DFT results

Calculations on Li7Ag2N3 (R-3m) with PET-OMat-S (machine-learned potential) yield a mean atomic volume of 11.8 A^3/atom.
Calculations on PtCu<sub>3</sub>Al<sub>8</sub> (C222) ((100) biaxial strain, ε = -1%) with DFT (PBEsol) yield a mean atomic volume of 14.7 A^3/atom.
Calculations on ordered CoGe<sub>0.25</sub>Si<sub>0.75</sub> (P2<sub>1</sub>) with r2SCAN meta-GGA yield a mean atomic volume of 11.7 A^3/atom.
With rigid-ion Morse (force field), we obtain for ordered Mg<sub>0.375</sub>Zn<sub>0.625</sub>O (Pm) (Pm atomic arrangement with 42% mixed pairs) a mean atomic volume of 11.8 A^3/atom.